a vacant O site near the interface of amorphous Al2O3 on bixbyite-phase In2O3(001) (2.5 Å into the bixbyite In2O3 from interface 2, total charge 0, reaction: the O vacancy + H2 → 2 H on its cations) was studied in r2SCAN+rVV10 + transition-state theory with a kT/h prefactor (remark: one path at one site in one model; not checked against measurements), where its base-10 logarithm of the zero-point-corrected forward rate in s⁻¹ at 125 °C equals 10.4, its base-10 logarithm of the zero-point-corrected forward rate in s⁻¹ at 400 °C equals 11.7, its log10 of the ZPE-corrected reverse rate constant in s⁻¹ at 125 °C equals -2.2 and its log10 of the ZPE-corrected reverse rate constant in s⁻¹ at 400 °C equals 4.2.

Within HISS + transition-state theory with a kT/h prefactor, a Ge dangling bond (backed by three Ge) near the interface of GeO2 on Ge(001) (1.5 Å into the Ge from interface 2, total charge +1, reaction: Ge-H → bare Ge + H in a nearby bond) (remark: one path at one site in one model; a carrier stays in the bands, so the reacting atoms have another charge; not checked against measurements) is found to have a base-10 logarithm of the zero-point-corrected forward rate in s⁻¹ at 125 °C of -15.6, a base-10 logarithm of the zero-point-corrected forward rate in s⁻¹ at 400 °C of -3.7, a log10 of the ZPE-corrected reverse rate constant in s⁻¹ at 125 °C of 4.3 and a log10 of the ZPE-corrected reverse rate constant in s⁻¹ at 400 °C of 8.0.

Within HISS + transition-state theory with a kT/h prefactor, a Si dangling bond (backed by two C and one N) near the interface of nitrided SiO2 on 4H-SiC(11-20) (0.6 Å into the 4H-SiC from interface 2, total charge 0, reaction: Si• + H2O → Si-OH + H) (remark: one path at one site in one model; the bonds that change differ from those named; an end point may not be fully relaxed; the path dips below its start; the reactants have a lower arrangement; not checked against measurements) is found to have a base-10 logarithm of the zero-point-corrected forward rate in s⁻¹ at 125 °C of 2.3 and a base-10 logarithm of the zero-point-corrected forward rate in s⁻¹ at 400 °C of 6.9.

Within RPBE + transition-state theory with a kT/h prefactor, regular bond between two silicon atoms near the Si(001)/Si4O5N2 interface (1.0 Å into the Si from interface 1, total charge 0, reaction: among the atoms of Si-Si + HCl, a step that breaks Si-Si and Cl-H and forms Si-H, Si-Cl and Si-H) (remark: one path at one site in one model; a more direct path may be much lower; not checked against measurements) is found to have a base-10 logarithm of the zero-point-corrected forward rate in s⁻¹ at 125 °C of -3.4, a base-10 logarithm of the zero-point-corrected forward rate in s⁻¹ at 400 °C of 3.5, a log10 of the ZPE-corrected reverse rate constant in s⁻¹ at 125 °C of 4.1 and a log10 of the ZPE-corrected reverse rate constant in s⁻¹ at 400 °C of 8.0.

Within HISS + transition-state theory with a kT/h prefactor, near-interface regular Zn–O bond, a-SiO2 on a-InGaZnO4 (0.6 Å into the amorphous SiO2 from interface 1, total charge 0, reaction: Zn-O + HF → Zn-F + H-O) (remark: one path at one site in one model; an end point may not be fully relaxed; not checked against measurements) is found to have a base-10 logarithm of the zero-point-corrected forward rate in s⁻¹ at 125 °C of -2.7 and a base-10 logarithm of the zero-point-corrected forward rate in s⁻¹ at 400 °C of 3.9.

Within r2SCAN + transition-state theory with a kT/h prefactor, V_O near the a-Al2O3/a-In3GaZn2O8 interface (2.2 Å into the amorphous Al2O3 from interface 1, total charge +1, reaction: H in the O vacancy → the vacancy + H on a nearby anion) (remark: one path at one site in one model; an end point may not be fully relaxed; more than one step, with one saddle converged; the path dips below its start; the reactants have a lower arrangement; not checked against measurements) is found to have a base-10 logarithm of the zero-point-corrected forward rate in s⁻¹ at 125 °C of -17.7 and a base-10 logarithm of the zero-point-corrected forward rate in s⁻¹ at 400 °C of -5.0.

an interfacial O vacancy in the SiO2/Si(001) model 2 (1.4 Å into the Si from interface 1, total charge 0, reaction: Si-Si + H2O → Si-OH + H-Si) was studied in HSE06 + transition-state theory with a kT/h prefactor (remark: one path at one site in one model; may include a change elsewhere in the stack; not checked against measurements), where its base-10 logarithm of the zero-point-corrected forward rate in s⁻¹ at 125 °C equals -3.0, its base-10 logarithm of the zero-point-corrected forward rate in s⁻¹ at 400 °C equals 3.7, its log10 of the ZPE-corrected reverse rate constant in s⁻¹ at 125 °C equals -3.9 and its log10 of the ZPE-corrected reverse rate constant in s⁻¹ at 400 °C equals 3.2.

Within HSE06 + transition-state theory with a kT/h prefactor, a Si dangling bond (backed by two Si and one O) near the interface of HfO2 on Si(001) (0.6 Å into the Si from interface 2, the lower (001) face of Si against HfO2, total charge +1, reaction: Si-H + H in a bond of the channel → bare Si + H2) (remark: one path at one site in one model; this method missed its lab check) is found to have a base-10 logarithm of the zero-point-corrected forward rate in s⁻¹ at 125 °C of 0.3, a base-10 logarithm of the zero-point-corrected forward rate in s⁻¹ at 400 °C of 5.7, a log10 of the ZPE-corrected reverse rate constant in s⁻¹ at 125 °C of 3.9 and a log10 of the ZPE-corrected reverse rate constant in s⁻¹ at 400 °C of 7.8.

Within r2SCAN + transition-state theory with a kT/h prefactor, a Si dangling bond (backed by two Si and one O) near the interface of HfO2/SiO2 on Si(001) (0.6 Å into the Si from interface 1, the upper (001) face of Si against SiO2, total charge 0, reaction: Si-H → bare Si + H on a nearby anion) (remark: one path at one site in one model; the same calculation in HSE06 missed its lab check) is found to have a base-10 logarithm of the zero-point-corrected forward rate in s⁻¹ at 125 °C of -30.0 and a base-10 logarithm of the zero-point-corrected forward rate in s⁻¹ at 400 °C of -12.2.

an O vacancy near the interface of amorphous Al2O3 on amorphous InGa3Zn2O8 (4.9 Å into the amorphous InGa3Zn2O8 from interface 1, total charge 0, reaction: the O vacancy + H2 → 2 H on its cations) was studied in r2SCAN+rVV10 + transition-state theory with a kT/h prefactor (remark: one path at one site in one model; not checked against measurements), where its base-10 logarithm of the zero-point-corrected forward rate in s⁻¹ at 125 °C equals 3.9, its base-10 logarithm of the zero-point-corrected forward rate in s⁻¹ at 400 °C equals 7.8, its log10 of the ZPE-corrected reverse rate constant in s⁻¹ at 125 °C equals 0.7 and its log10 of the ZPE-corrected reverse rate constant in s⁻¹ at 400 °C equals 5.9.

Within r2SCAN + transition-state theory with a kT/h prefactor, an O vacancy near the interface of amorphous HfO2 on amorphous In2O3 (1.0 Å into the amorphous HfO2 from interface 1, total charge +2, reaction: among the atoms of H in the O vacancy + H on a nearby anion, a step that breaks In-H, Hf-H and O-H and forms In-H, Hf-H and O-H) (remark: one path at one site in one model; a more direct path may be much lower; not checked against measurements) is found to have a base-10 logarithm of the zero-point-corrected forward rate in s⁻¹ at 125 °C of -5.2, a base-10 logarithm of the zero-point-corrected forward rate in s⁻¹ at 400 °C of 2.4, a log10 of the ZPE-corrected reverse rate constant in s⁻¹ at 125 °C of -5.3 and a log10 of the ZPE-corrected reverse rate constant in s⁻¹ at 400 °C of 2.4.

an O vacancy near the interface between monoclinic HfO2(001) and amorphous SiO2, HfO2 on top (6.0 Å into the amorphous SiO2 from interface 1, total charge 0, reaction: Si-Si + H2O → Si-OH + H-Si) was studied in RPBE + transition-state theory with a kT/h prefactor (remark: one path at one site in one model; may include a change elsewhere in the stack; not checked against measurements), where its base-10 logarithm of the zero-point-corrected forward rate in s⁻¹ at 125 °C equals -7.6, its base-10 logarithm of the zero-point-corrected forward rate in s⁻¹ at 400 °C equals 1.0, its log10 of the ZPE-corrected reverse rate constant in s⁻¹ at 125 °C equals -14.9 and its log10 of the ZPE-corrected reverse rate constant in s⁻¹ at 400 °C equals -3.3.

non-defect O atom near the interface of a-InGaZn4O7 with an a-HfO2 overlayer (2.7 Å into the amorphous InGaZn4O7 from interface 1, total charge +1, reaction: O-H → H on another O, sought towards the channel's middle) was studied in HSE06 + transition-state theory with a kT/h prefactor (remark: one path at one site in one model; not checked against measurements), where its base-10 logarithm of the zero-point-corrected forward rate in s⁻¹ at 125 °C equals 9.2, its base-10 logarithm of the zero-point-corrected forward rate in s⁻¹ at 400 °C equals 10.9, its log10 of the ZPE-corrected reverse rate constant in s⁻¹ at 125 °C equals 10.4 and its log10 of the ZPE-corrected reverse rate constant in s⁻¹ at 400 °C equals 11.6.

Within HSE06 + transition-state theory with a kT/h prefactor, V_N near the Si2N2O/Si(001) interface (0.2 Å into the Si from interface 1, total charge +2, reaction: H in the N vacancy → the vacancy + H on a nearby anion) (remark: one path at one site in one model; not checked against measurements) is found to have a base-10 logarithm of the zero-point-corrected forward rate in s⁻¹ at 125 °C of -14.2, a base-10 logarithm of the zero-point-corrected forward rate in s⁻¹ at 400 °C of -2.9, a log10 of the ZPE-corrected reverse rate constant in s⁻¹ at 125 °C of -7.7 and a log10 of the ZPE-corrected reverse rate constant in s⁻¹ at 400 °C of 0.9.

Within r2SCAN+rVV10 + transition-state theory with a kT/h prefactor, a Si dangling bond (backed by three N) near the interface of Si3N4 on the polar faces of Al0.25Ga0.75N (1.0 Å into the amorphous Si3N4 from interface 2, the N face, (000-1), of Al0.25Ga0.75N against Si3N4, total charge 0, reaction: among the atoms of Si• + HCl, a step that breaks N-Si and Si-H and forms N-H and Si-Cl) (remark: one path at one site in one model; a more direct path may be much lower; not checked against measurements) is found to have a base-10 logarithm of the zero-point-corrected forward rate in s⁻¹ at 125 °C of -1.1 and a base-10 logarithm of the zero-point-corrected forward rate in s⁻¹ at 400 °C of 4.9.

Within r2SCAN + transition-state theory with a kT/h prefactor, an N dangling bond (backed by three Ga) near the interface of Si3N4 on the polar faces of GaN (0.8 Å into the GaN from interface 2, the N face, (000-1), of GaN against Si3N4, total charge 0, reaction: N-H → bare N + H on a nearby anion) (remark: one path at one site in one model; not checked against measurements) is found to have a base-10 logarithm of the zero-point-corrected forward rate in s⁻¹ at 125 °C of 5.6, a base-10 logarithm of the zero-point-corrected forward rate in s⁻¹ at 400 °C of 8.8, a log10 of the ZPE-corrected reverse rate constant in s⁻¹ at 125 °C of 6.9 and a log10 of the ZPE-corrected reverse rate constant in s⁻¹ at 400 °C of 9.6.

Within HISS + transition-state theory with a kT/h prefactor, a regular Al-O bond near the interface of Al2O3 on Ge(001) (0.9 Å into the amorphous Al2O3 from interface 1, the upper (001) face of Ge against Al2O3, total charge 0, reaction: Al-O + H2 → Al-H + H-O) (remark: one path at one site in one model; not checked against measurements) is found to have a base-10 logarithm of the zero-point-corrected forward rate in s⁻¹ at 125 °C of -16.3 and a base-10 logarithm of the zero-point-corrected forward rate in s⁻¹ at 400 °C of -4.1.

Within r2SCAN+rVV10 + transition-state theory with a kT/h prefactor, the Si dangling bond with one Ge, one O and one Si neighbour near the interface of HfO2/SiO2 on (001)-oriented Si0.75Ge0.25 strained to Si (0.6 Å into the Si0.75Ge0.25 from interface 1, the upper (001) face of Si0.75Ge0.25 against SiO2, total charge 0, reaction: Si-F + H2O → Si-OH + HF) (remark: one path at one site in one model; more than one step, with one saddle converged; not checked against measurements) is found to have a base-10 logarithm of the zero-point-corrected forward rate in s⁻¹ at 125 °C of -27.4, a base-10 logarithm of the zero-point-corrected forward rate in s⁻¹ at 400 °C of -10.7, a log10 of the ZPE-corrected reverse rate constant in s⁻¹ at 125 °C of -4.0 and a log10 of the ZPE-corrected reverse rate constant in s⁻¹ at 400 °C of 3.1.

Within HSE06 + transition-state theory with a kT/h prefactor, a Ge dangling bond (backed by two Si and one Ge) near the interface of SiO2 on relaxed Si0.5Ge0.5(001) (0.9 Å into the Si0.5Ge0.5 from interface 1, total charge +1, reaction: Ge-H + H on an anion → bare Ge + H2) (remark: one path at one site in one model; the reactants have a lower arrangement; this method missed its lab check) is found to have a base-10 logarithm of the zero-point-corrected forward rate in s⁻¹ at 125 °C of 6.4 and a base-10 logarithm of the zero-point-corrected forward rate in s⁻¹ at 400 °C of 9.3.

A Si dangling bond (backed by two Si and one Ge, a model of the Pb1 centre) near the interface of SiO2 on Si0.75Ge0.25(001) strained to Si (1.0 Å into the Si0.75Ge0.25 from interface 1, total charge 0, reaction: Si-H → bare Si + H in a nearby bond) was studied in RPBE + transition-state theory with a kT/h prefactor (remark: one path at one site in one model; the same calculation in HSE06 missed its lab check), where its base-10 logarithm of the zero-point-corrected forward rate in s⁻¹ at 125 °C equals -16.9, its base-10 logarithm of the zero-point-corrected forward rate in s⁻¹ at 400 °C equals -4.5, its log10 of the ZPE-corrected reverse rate constant in s⁻¹ at 125 °C equals 6.9 and its log10 of the ZPE-corrected reverse rate constant in s⁻¹ at 400 °C equals 9.6.

Within HISS + transition-state theory with a kT/h prefactor, the near-interface arsenic dangling bond (backed by two gallium atoms and one aluminum atom) in a stack of Al2O3 on arsenic-terminated GaAs(001) (1.0 Å into the GaAs from interface 2, the lower As-terminated (001) face of GaAs against Al2O3, total charge +1, reaction: among the atoms of As-H + H in a bond of the channel, a step that breaks As-Al and As-H and forms As-H and Ga-As) (remark: one path at one site in one model; a more direct path may be much lower; not checked against measurements) is found to have a base-10 logarithm of the zero-point-corrected forward rate in s⁻¹ at 125 °C of 4.1, a base-10 logarithm of the zero-point-corrected forward rate in s⁻¹ at 400 °C of 7.9, a log10 of the ZPE-corrected reverse rate constant in s⁻¹ at 125 °C of -9.0 and a log10 of the ZPE-corrected reverse rate constant in s⁻¹ at 400 °C of 0.2.

an As DB with one Al, one Ga and one In back bond near the Al2O3/As-terminated In0.5Ga0.5As(001) interface (1.0 Å into the In0.5Ga0.5As from interface 2, the lower As-terminated (001) face of In0.5Ga0.5As against Al2O3, total charge 0, reaction: As• + NH3 → As-NH2 + H) was studied in HISS + transition-state theory with a kT/h prefactor (remark: one path at one site in one model; the dangling bond's spin starts on another atom; the bonds that change differ from those named; the released atom ends up bonded, not free; not checked against measurements), where its base-10 logarithm of the zero-point-corrected forward rate in s⁻¹ at 125 °C equals 1.0, its base-10 logarithm of the zero-point-corrected forward rate in s⁻¹ at 400 °C equals 6.1, its log10 of the ZPE-corrected reverse rate constant in s⁻¹ at 125 °C equals -5.5 and its log10 of the ZPE-corrected reverse rate constant in s⁻¹ at 400 °C equals 2.2.

an O vacancy near the interface of amorphous HfO2 on amorphous In3GaZn2O8 (6.3 Å into the amorphous In3GaZn2O8 from interface 2, total charge 0, reaction: the O vacancy + H2 → 2 H on its cations) was studied in RPBE + transition-state theory with a kT/h prefactor (remark: one path at one site in one model; may include a change elsewhere in the stack; not checked against measurements), where its base-10 logarithm of the zero-point-corrected forward rate in s⁻¹ at 125 °C equals 4.5, its base-10 logarithm of the zero-point-corrected forward rate in s⁻¹ at 400 °C equals 8.2, its log10 of the ZPE-corrected reverse rate constant in s⁻¹ at 125 °C equals 2.9 and its log10 of the ZPE-corrected reverse rate constant in s⁻¹ at 400 °C equals 7.2.

Within r2SCAN + transition-state theory with a kT/h prefactor, a regular O atom near the interface of amorphous Al2O3 on ZnO(11-20) (2.1 Å into the amorphous Al2O3 from interface 1, total charge +1, reaction: O-H → H on another O, sought towards the channel's middle) (remark: one path at one site in one model; the bonds that change differ from those named; not checked against measurements) is found to have a base-10 logarithm of the zero-point-corrected forward rate in s⁻¹ at 125 °C of -5.4, a base-10 logarithm of the zero-point-corrected forward rate in s⁻¹ at 400 °C of 2.3, a log10 of the ZPE-corrected reverse rate constant in s⁻¹ at 125 °C of -5.8 and a log10 of the ZPE-corrected reverse rate constant in s⁻¹ at 400 °C of 2.1.

a dangling bond on an N atom bonded to three Ga, near the Al2O3–GaN(0001) interface (1.1 Å into the GaN from interface 2, the N face, (000-1), of GaN against Al2O3, total charge 0, reaction: N-H + H′2 → N-H′ + HH′) was studied in r2SCAN+rVV10 + transition-state theory with a kT/h prefactor (remark: one path at one site in one model; not checked against measurements), where its base-10 logarithm of the zero-point-corrected forward rate in s⁻¹ at 125 °C equals -8.8, its base-10 logarithm of the zero-point-corrected forward rate in s⁻¹ at 400 °C equals 0.3, its log10 of the ZPE-corrected reverse rate constant in s⁻¹ at 125 °C equals -8.8 and its log10 of the ZPE-corrected reverse rate constant in s⁻¹ at 400 °C equals 0.3.

Si_2O≡Si dangling bond near the Si(001)/Al2O3 interface (0.6 Å into the Si from interface 1, the upper (001) face of Si against Al2O3, total charge 0, reaction: Si-H + H2O → Si-OH + H2) was studied in HSE06 + transition-state theory with a kT/h prefactor (remark: one path at one site in one model; not checked against measurements), where its base-10 logarithm of the zero-point-corrected forward rate in s⁻¹ at 125 °C equals -2.3, its base-10 logarithm of the zero-point-corrected forward rate in s⁻¹ at 400 °C equals 4.1, its log10 of the ZPE-corrected reverse rate constant in s⁻¹ at 125 °C equals -3.1 and its log10 of the ZPE-corrected reverse rate constant in s⁻¹ at 400 °C equals 3.7.

a regular O atom near the interface of amorphous Al2O3 on amorphous InGaZnO4 (3.9 Å into the amorphous InGaZnO4 from interface 2, total charge +1, reaction: O-H → H on another O, sought towards the channel's middle) was studied in HISS + transition-state theory with a kT/h prefactor (remark: one path at one site in one model; may include a change elsewhere in the stack; the reactants have a lower arrangement; not checked against measurements), where its base-10 logarithm of the zero-point-corrected forward rate in s⁻¹ at 125 °C equals 10.8 and its base-10 logarithm of the zero-point-corrected forward rate in s⁻¹ at 400 °C equals 11.9.

Within HISS + transition-state theory with a kT/h prefactor, V_O near the a-HfO2/a-InGaZnO4 interface (1.5 Å into the amorphous HfO2 from interface 2, total charge 0, reaction: the O vacancy + H2 → 2 H on its cations) (remark: one path at one site in one model; the reactants have a lower arrangement; not checked against measurements) is found to have a base-10 logarithm of the zero-point-corrected forward rate in s⁻¹ at 125 °C of 7.0 and a base-10 logarithm of the zero-point-corrected forward rate in s⁻¹ at 400 °C of 9.7.

V_O near the interface of amorphous Al2O3 deposited on monolayer MoS2 (1.5 Å into the amorphous Al2O3 from interface 1, total charge +1, reaction: H in the O vacancy → the vacancy + H on a nearby anion) was studied in HSE06+D3(BJ) + transition-state theory with a kT/h prefactor (remark: one path at one site in one model; may include a change elsewhere in the stack; not checked against measurements), where its base-10 logarithm of the zero-point-corrected forward rate in s⁻¹ at 125 °C equals -20.7, its base-10 logarithm of the zero-point-corrected forward rate in s⁻¹ at 400 °C equals -6.8, its log10 of the ZPE-corrected reverse rate constant in s⁻¹ at 125 °C equals -3.4 and its log10 of the ZPE-corrected reverse rate constant in s⁻¹ at 400 °C equals 3.5.